HSE06 on r²SCAN geometries run on amorphous In-Zn-O with In:Zn = 1:1, O atom (bonded to 2 In and 2 Zn; 3.70 Å from the defect) at interstitial H (charge -1; as a hydroxyl; nearest metals Zn at 2.3 Å, In at 2.5 Å, Zn at 2.5 Å, Zn at 2.7 Å and In at 3.0 Å) (remark: such values missed their lab check; a learned potential made the glass; it may ionize in a larger cell; metals trap two of the electrons, and in HSE06 such forms are almost never as stable as charge +1; includes a lasting rearrangement of the glass) finished: quadrupole coupling C_Q of ¹⁷O = 2.54 MHz